As measured, In (tetragonal, I4/mmm) has a bulk modulus of 41.1 GPa (298 K). According to GGA-PBEsol, hcp indium (started as hcp) has a B_0 of 44 GPa.